[DFT (PBEsol)] antiperovskite Sc3InB (Pm-3m): bulk modulus = 83 GPa
[r2SCAN meta-GGA] Mg3BeS4 (R3m, rhombohedral): bulk modulus = 73 GPa
[DFT (PBEsol)] DyCu4Ag (F-43m): bulk modulus = 129 GPa
[r2SCAN meta-GGA] MnAl6C5 (P2/c, monoclinic): bulk modulus = 160 GPa